## Zn2Ti4O (#12)
r2SCAN results
magnetic moment: 0.00 μ_B/atom

## Nb8InGd7O32 (#5)
r2SCAN results
remark: the magnetic order is undecided
magnetic moment: 0.15 μ_B/atom

## Y3Gd5O12 (#15)
r2SCAN results
remark: the magnetic order is undecided
magnetic moment: 0.00 μ_B/atom

## ZnNiY2 (#225)
r2SCAN results
magnetic moment: 0.00 μ_B/atom